Simulation summary

AlSrH4I in P4/n, tetragonal
functional: PBEsol, at the ground state's structure
estimated depth of the Ce³⁺ 5d level below the conduction band edge: 1.79 eV